DFT results

At the r2SCAN ΔSCF on r2SCAN+rVV10 geometries level, a surface Zn atom (bonded to 3 O, and to N of the adsorbate; 1.1 Å below the adsorbate-free surface's top heavy atom; one of 2 alike) beside intact adsorbed Hf(NMe2)4 on (0001)-oriented wurtzite-phase ZnO, surface-hydroxylated to 5.6 bridging OH groups/nm² (coverage 0.92 per nm²) (remark: its lab check passed, but had no case like this; the slab has an unscreened polarization field; a bond of the surface opens) shows a final-state contribution to the Zn 2p3/2 core-level shift relative to the substrate peak of -0.03 eV.